With r2SCAN+rVV10, we obtain for BaLaCuTe3 (space group P21/m, No. 11) a calculated E_g (direct) of 0.71 eV and a calculated band-gap energy (incl. SOC) of 0.63 eV.
Calculations on In2GaBi2 (space group Ibam) with r2SCAN+rVV10 yield an occupied Ga 4p band center relative to the Fermi level of -3.95 eV, a per-atom electron population of the occupied Bi(6s) states of 1.8, an occupied Bi 6s band center relative to the Fermi level of -10.64 eV, a per-atom electron population of the occupied Bi(6p) states of 3.0 and an occupied Bi 6p band center relative to the Fermi level of -2.70 eV.
Calculations on PbGaO(BO3) (space group Pnma, No. 62) with r2SCAN+SOC yield a spin splitting of the valence band of 0.00 meV, a valence-band spin-splitting coefficient α of 0.00 eV Å, a magnitude of the conduction-band spin splitting of 0.00 meV and a spin-splitting coefficient α for conduction electrons of 0.00 eV Å.
With r2SCAN+rVV10, we obtain for BaYbCdP2 (space group Cmc21, No. 36) a per-atom electron population of the occupied Ba(5p) states of 6.0, an occupied Ba 5p band center relative to the Fermi level of -14.26 eV, a per-atom electron population of the occupied Yb(5d) states of 1.9, a per-atom electron population of the occupied Yb(4f) states of 13.8, an occupied Yb 4f band center relative to the Fermi level of -0.18 eV and a per-atom electron population of the occupied Cd(4d) states of 9.9.
Calculations on NiMn2Cl6 (space group C2/m, No. 12) with r2SCAN+U+rVV10 yield an electron effective mass m* of 7.00 m₀.
With r²SCAN, we obtain for Ba3In4Sn4 (space group Immm, No. 71) an orbital-resolved DOS at E_F for Ba 5d (eV⁻¹ per Ba atom) of 0.26, an orbital-resolved DOS at E_F for In 5s (eV⁻¹ per In atom) of 0.14, an orbital-resolved DOS at E_F for In 5p (eV⁻¹ per In atom) of 0.23, an orbital-resolved DOS at E_F for Sn 5s (eV⁻¹ per Sn atom) of 0.064 and an orbital-resolved DOS at E_F for Sn 5p (eV⁻¹ per Sn atom) of 0.27.
Calculations on Ag2SnGeSe4 (space group Pmn21) with r2SCAN+rVV10 yield a band gap pressure coefficient of -0.2 meV/GPa, a calculated derivative of the band gap with respect to ln V of 0.01 eV, a calculated slope of the minimum direct gap vs. ln(V/V_0) of -0.09 eV and a bulk modulus (K) of 38.5 GPa.
With r2SCAN+U+rVV10, we obtain for NiTa2F12 (space group P-1, No. 2) a band gap pressure coefficient of -17.3 meV/GPa, a calculated derivative of the band gap with respect to ln V of 0.43 eV, a calculated slope of the minimum direct gap vs. ln(V/V_0) of 0.55 eV, a volume scaling exponent of the magnetic moment of -0.01 and a bulk modulus (K) of 25.1 GPa.